Computed values

ordered Sn0.1Si0.4Ge0.5 (I-4m2), ε = +1% along [110], all other strain components zero / TPSS / computed E_gap: 0.2 eV